First-principles data

Task: estimate the r²SCAN+rVV10 result for W-doped polar orthorhombic (Pca2_1) Hf0.5Zr0.5O2 with W on 6.25% of the cation sites and compensating vacancies on 3.12% of the cation sites (σ = 0, Zr15Hf14W2O64 SQS (one configuration), lowest path found for P reversal of 32 f.u., no constraint on the path) (remark: not checked against measurements).
Answer: activation barrier for ferroelectric switching 33.1 meV per formula unit

Task: estimate the LDA result for wurtzite GaN with 25% Gd on the cation sublattice (zero external stress, single Ga36Gd12N48 SQS cell, concerted ferroelectric switching via layered hexagonal geometry) (remark: not checked against measurements).
Answer: activation barrier for ferroelectric switching 318.3 meV per formula unit and energy of the polarization-reversed state with respect to the starting state, for a fixed dopant arrangement 9.8 meV per formula unit

Task: estimate the HSE06 on r²SCAN+rVV10 geometries result for polar orthorhombic (Pca21) HfO2 with B on 6.25% of the cation sites and compensating vacancies on 1.56% of the O sites (σ = 0, Hf30B2O63 SQS (one configuration), lowest path found for P reversal of 32 f.u., no constraint on the path) (remark: not checked against measurements).
Answer: activation barrier for ferroelectric switching 68.8 meV per formula unit

Task: estimate the HSE06 on r²SCAN+rVV10 geometries result for wurtzite AlN with 16.7% B on the cation sublattice (film orientation (0001), 0% biaxial strain, single quasi-random Al40B8N48 supercell, lowest unconstrained path located for switching 48 formula units) (remark: not checked against measurements).
Answer: activation barrier for ferroelectric switching 77.9 meV per formula unit

Q: What does r2SCAN give for polar orthorhombic (Pca21) HfO2 with Yb on 12.5% of the cation sites and compensating vacancies on 3.12% of the O sites (stress-free, one quasi-random Hf28Yb4O62 cell, uniform polarization reversal through the tetragonal structure) (remark: not checked against measurements)?
A: The activation barrier for ferroelectric switching is 41.2 meV per formula unit, the energy of the polarization-reversed state with respect to the starting state, for a fixed dopant arrangement is 32.5 meV per formula unit and the Psp (half the switching charge along c) is 38.2 μC/cm2.

Q: What does r²SCAN+rVV10 give for wurtzite ZnO with 50% Mg on the cation sublattice (film orientation (0001), +3% biaxial strain, single quasi-random Zn24Mg24O48 supercell, lowest unconstrained path located for switching 48 formula units) (remark: not checked against measurements; its saddle is one of uniform reversal)?
A: The activation barrier for ferroelectric switching is 23.5 meV per formula unit.

Task: estimate the LDA result for wurtzite AlN with 8.33% Ca and 8.33% Ti on the cation sublattice (zero external stress, single Al40Ca4Ti4N48 SQS cell, concerted ferroelectric switching via layered hexagonal geometry) (remark: not checked against measurements).
Answer: activation barrier for ferroelectric switching 141.6 meV per formula unit, energy of the polarization-reversed state with respect to the starting state, for a fixed dopant arrangement 14.3 meV per formula unit and Psp (half the switching charge along c) 127.4 μC/cm2

Q: What does HSE06 on r²SCAN+rVV10 geometries give for wurtzite Al0.75Sc0.25N with 16.7% Ga on the cation sublattice (uniform switching path through layered-hexagonal, (0001) film, ε_biax = 0%, one quasirandom Al28Sc12Ga8N48 cell) (remark: not checked against measurements)?
A: The activation barrier for ferroelectric switching is 331.8 meV per formula unit.